Calculated properties

DD-PBE0 on HSE06 geometries predicts that a native O interstitial next to Hf substituting for Y (O_i–Hf_Y) in C-type Y2O3 (charge 0, spin 1/2, on the Y site with 6 O at a mean 2.28 Å, about C1 symmetry, nucleus: Y with 6 O at 2.25 to 2.30 Å, 4.15 Å from the atom with the most spin) (remark: this charge is never the stable one; the isotropic part lacks core polarization) has an A_iso(⁸⁹Y) of -4.09 MHz and a ⁸⁹Y dipolar hyperfine coupling constant T (A∥ = A_iso + 2T) of -1.49 MHz.